formula & space group & theory & volume [Å³/atom] \\
\hline
Sr$_2$TiN$_2$Cl$_2$ & I4/mmm & PBEsol & 18 \\